When gold in an interstitial position (Au_i) in c-elemental silicon (charge 0, spin 1/2, about Td symmetry, nucleus: Si with 4 Si at 2.35 to 2.36 Å, 4.55 Å from the atom with the most spin, mean of 12 alike) is calculated with HSE06 hybrid DFT (remark: this charge is never the stable one; probably depends on the cell's size; the isotropic part lacks core polarization), the isotropic ²⁹Si hyperfine coupling a is -1.90 MHz and the axial ²⁹Si hyperfine coupling b (A∥ = a + 2b) is -0.87 MHz.

When a vacancy of Ge next to a vacancy of Si in zinc-blende SiGe (F-43m) (an ordered alloy, charge -1, spin 1/2, about C1 symmetry, nucleus: Si with 4 Ge at 2.39 to 2.43 Å, 5.88 Å from the atom with the most spin) is calculated with PBEsol on HSE06 geometries (remark: the ground state is unsure; sensitive to the k-mesh; the isotropic part lacks core polarization), the isotropic ²⁹Si hyperfine coupling a is -15.4 MHz and the axial ²⁹Si hyperfine coupling b (A∥ = a + 2b) is -4.59 MHz.

We ran r²SCAN on HSE06 geometries on Si on N's site next to a vacancy of N in β-Si3N4 (P63/m) (charge -3, spin 1/2, on the N site with 3 Si at a mean 1.74 Å and the N site with 3 Si at a mean 1.74 Å, about C1 symmetry, nucleus: Si with 3 N at 1.75 to 1.80 Å and 1 Si at 2.18 Å, 5.21 Å from the atom with the most spin) (remark: the isotropic part lacks core polarization) and found that its isotropic ²⁹Si hyperfine coupling a is -50.6 MHz and its axial ²⁹Si hyperfine coupling b (A∥ = a + 2b) is -3.22 MHz.

When the vacancy–hydrogen complex (V_N–H_i) in Si2N2O (disilicon dinitride oxide) (Cmc2_1, no. 36) (charge +1, spin 1/2, about C1 symmetry, nucleus: Si with 1 O at 1.60 Å and 2 N at 1.69 to 1.71 Å, with the most spin) is calculated with PBEsol on HSE06 geometries (remark: this charge is never the stable one; the isotropic part lacks core polarization), the isotropic ²⁹Si hyperfine coupling a is -327 MHz and the axial ²⁹Si hyperfine coupling b (A∥ = a + 2b) is -27.1 MHz.

We ran r²SCAN on HSE06 geometries on the hydrogen–hydrogen complex (H_i–H_i) in 4H-carborundum (4H polytype, charge -1, spin 1/2, about C1 symmetry, nucleus: Si with 4 C at 1.88 to 1.89 Å, 3.95 Å from the atom with the most spin) (remark: this charge is never the stable one; the isotropic part lacks core polarization) and found that its isotropic ²⁹Si hyperfine coupling a is -29.7 MHz and its axial ²⁹Si hyperfine coupling b (A∥ = a + 2b) is -3.61 MHz.

When gallium replacing silicon (Ga_Si) in alpha-quartz silicon(IV) oxide (charge 0, spin 1/2, about C1 symmetry, nucleus: Si with 4 O at 1.60 to 1.63 Å, 3.53 Å from the atom with the most spin) is calculated with DD-PBE0 on HSE06 geometries (remark: HSE06, which gave the structure, may spread the hole too far; the isotropic part lacks core polarization), the isotropic ²⁹Si hyperfine coupling a is 2.18 MHz and the axial ²⁹Si hyperfine coupling b (A∥ = a + 2b) is -0.39 MHz.